Calculated properties

compound & space group & system & method & remark & result \\
\hline
Bi$_2$La$_2$O$_7$Sc$_2$Sr$_3$ & I4/mmm, tetragonal & - & r2SCAN meta-GGA & - & mass per unit volume 6.11 g/cm³; decomposition energy ΔE$_d$ (compound minus competing phases) 11 meV atom⁻¹; E$_{coh}$ 5.87 eV/atom; electronic density of states at the Fermi level N(E$_F$) 0.10 per eV per atom \\
NbSe$_4$ & P4/mcc, tetragonal & - & r2SCAN meta-GGA & - & current spin polarization P (majority minus minority) 0.00 %; lowest intraband plasma frequency over all polarization directions 2.26 eV; largest principal plasma frequency 3.80 eV; ρλ figure of merit 33.6 10⁻¹⁶ Ω m²; resistivity–mean free path product along the most favorable axis 17.6 10⁻¹⁶ Ω m²; ρ$_{0λ}$ along the worst transport axis 61.5 10⁻¹⁶ Ω m² \\
CrHfO$_6$Sb & P2$_1$/c, monoclinic & - & Boltzmann equation in r2SCAN+U & without scattering by spins & r2SCAN+U Boltzmann-transport phonon thermal conductivity anisotropy factor (highest/lowest direction) at room temperature 1.15; lattice thermal conductivity κ$_l$ along the lowest-conductivity direction, calculated with r²SCAN+U at room temperature 9.20 W m-1 K-1; orientation-averaged phonon thermal conductivity at room temperature from r²SCAN+U Boltzmann transport calculations 9.86 W m-1 K-1 \\
AlMg$_2$S$_8$Sc$_3$ & R-3m, rhombohedral & (01-12) surface & r2SCAN meta-GGA & may be polar & γ$_{surf}$ 0.80 J m⁻² \\
LiO$_6$ScTi$_2$ & R3, rhombohedral & - & r2SCAN meta-GGA & - & volume per atom 10.4 Å^3/atom \\
CaBi2O4 & C2/m & - & r2SCAN with the gap of HSE06, with independent particles & - & thin-film extinction coefficient (k) at λ = 193 nm 1.16; refractive index n of the film at 193 nm 2.25 \\
lanthanum nitride & I4mm, tetragonal & temperature: 300 & Boltzmann equation in r2SCAN & - & Tr(κ$_L$)/3 at room temperature from DFT (r2SCAN) and the Boltzmann transport equation 6.68 W m-1 K-1; r2SCAN BTE phonon thermal conductivity κ$_{ph}$ in the direction of poorest heat conduction at room temperature 6.00 W m-1 K-1; lattice thermal conductivity anisotropy ratio κ$_{max}$/κ$_{min}$ at room temperature (BTE, r2SCAN) 1.17; average phonon broadening relative to mode frequency at room temperature from the BTE with the r2SCAN functional 4.90 %; r2SCAN BTE coherent share of κ$_{lat}$ at room temperature 3.00 % \\
Mn$_7$S$_{10}$Sb$_2$ & C2/m, monoclinic & - & r2SCAN+rVV10 & - & elastic shear modulus 30 GPa; modulus of elasticity 75 GPa \\